crystal, system, functional, remark, 0 K thermochemical threshold energy [eV]
the gas-phase dissociative ionization e⁻ + HfMe(NMe2)2 → HfMe(NMe2)⁺ + NMe2 + 2 e⁻, -, B2GP-PLYP-D3(BJ)//ωB97X-D3(BJ), not checked against measurements, 9.97
the gas-phase dissociative ionization e⁻ + Mo(PhEt)(CO) → Mo(CO) + PhEt⁺ + 2 e⁻, PhEt: ethylbenzene, PBE0-D3(BJ)//ωB97X-D3(BJ), not checked against measurements; the double hybrid and the other functionals disagree, 11.15
the gas-phase ion-pair formation e⁻ + C2F3Br → C2F3⁺ + Br⁻ + e⁻, parent molecule: bromotrifluoroethylene, ωB97M-V//ωB97X-D3(BJ), not checked against measurements; a ground state's spin is unsure, 10.12
gas-phase dissociative electron attachment e⁻ + InEt2Cl → InEt2⁻ + Cl, -, B2GP-PLYP-D3(BJ)//ωB97X-D3(BJ), not checked against measurements, 3.06
gas-phase dissociative electron attachment e⁻ + SiMe3(NHSiMe3) → SiMe2(NHSiMe3) + CH3⁻, -, r2SCAN-D4//ωB97X-D3(BJ), not checked against measurements, 3.73
gas-phase dissociative electron attachment e⁻ + Hf(NH2)3(NMe2) → Hf(NH2)3⁻ + NMe2, -, r2SCAN-D4//ωB97X-D3(BJ), not checked against measurements, 3.70
gas-phase ion-pair formation e⁻ + TiCl4(OMe2) → TiCl3(OMe2)⁺ + Cl⁻ + e⁻, -, PBE0-D3(BJ)//ωB97X-D3(BJ), not checked against measurements, 6.73
gas-phase negative ion formation via e⁻ + MnF₄ → MnF₃ + F⁻, -, PBE0-D3(BJ)//ωB97X-D3(BJ), not checked against measurements, -0.93
the gas-phase ion-pair formation e⁻ + ZrPhCl3 → ZrCl3⁻ + Ph⁺ + e⁻, -, PBE0-D3(BJ)//ωB97X-D3(BJ), not checked against measurements; a ground state's spin is unsure, 10.32
gas-phase negative ion formation via e⁻ + GeH₃I → GeH₃ + I⁻, -, CCSD(T)//ωB97X-D3(BJ), not checked against measurements, -0.16
the gas-phase dissociative electron attachment e⁻ + AuCl2 → AuCl + Cl⁻, -, CCSD(T)//ωB97X-D3(BJ), not checked against measurements, -1.17
reaction TeOF₄(g) + e⁻ → TeOF₃⁺(g) + F⁻(g) + e⁻, -, ωB97M-V//ωB97X-D3(BJ), "not checked against measurements; unsure, as CCSD(T) disagrees; a ground state's spin is unsure", 10.68